Calculated properties

SevenNet-0 (machine-learned potential) gives PdNi3Si4 (Amm2) (-2% biaxial strain in the (100) plane) an energy relative to the unstrained cell of 4.678 meV/atom and a mean in-plane stress, positive in tension of -3.269 GPa.

vdW-DF-cx gives K₂Cd₂OSe₂ (C2/m) (+3% biaxial strain in the (010) plane) an energy relative to the unstrained cell of 6.444 meV/atom and a mean in-plane stress, positive in tension of 1.430 GPa.

r2SCAN+D4+SOC gives ordered RbLiTe₀.₅Se₀.₅ (Imma) (+2% uniaxial strain along [001]) an energy relative to the unstrained cell of 0.877 meV/atom and a uniaxial stress, positive in tension of 0.468 GPa.

SOGGA gives ordered Sc₀.₂₅Ga₀.₂₅Al₀.₅N (R3m) (+2.25% biaxial strain in the (0001) plane) an energy relative to the unstrained cell of 13.41 meV/atom and a mean in-plane stress, positive in tension of 8.118 GPa.

DFT-r2SCAN predicts that Be₄SO₃ (Amm2) (+1% biaxial strain in the (001) plane) has an energy relative to the unstrained cell of 1.880 meV/atom and a mean in-plane stress, positive in tension of 3.326 GPa.

BLYP gives LaSe₂ (Immm) (+0.75% biaxial strain in the (010) plane) an energy relative to the unstrained cell of 0.797 meV/atom and a mean in-plane stress, positive in tension of 0.503 GPa.

r2SCAN+D4 gives Na2Bi2O2SSe (P4mm) (+1.5% uniaxial strain along [001]) an energy relative to the unstrained cell of 1.032 meV/atom and a uniaxial stress, positive in tension of 1.172 GPa.

MEAM (force field) predicts that fcc Ca (Fm3̄m) (+3% uniaxial strain along [111]) has an energy relative to the unstrained cell of 2.988 meV/atom and a uniaxial stress, positive in tension of 0.728 GPa.